Calculated properties

amorphous organosilica (SiCOH) with a quarter of its siloxane linkages replaced by Si-CH2-Si (represented by Si32C16O48H32), reaction Si-C + HBr → Si-Br + H-C of one molecule with one Si-C bond, transition state for one representative 1.85 Å Si–C bond, attacked Si coordinated by 2 O and 2 C, leaving C by 2 H and 2 Si at 110°, 110° and 111° to that bond | r2SCAN+rVV10 (remark: the glass is a bond-switching model) | Bader charge of the attacked Si: 2.92 e | Bader charge of the leaving C: -0.88 e | Bader charge of the molecule's Br: -0.66 e | Bader charge of the transferred H: -0.08 e
silicon-rich amorphous SiN:H containing 13 at.% hydrogen (modeled as Si52N56H16), reaction Si-N + HCl → Si-Cl + H-N of one molecule with one Si-N bond, in the absence of the molecule, at one typical unreacted 1.71 Å bond, where the Si to be attacked has 4 N ligands and the leaving N binds 3 Si at 105° and 117° to that bond | r2SCAN+rVV10 (remark: the glass is a bond-switching model) | Bader charge of the attacked Si: 3.08 e | Bader charge of the leaving N: -2.31 e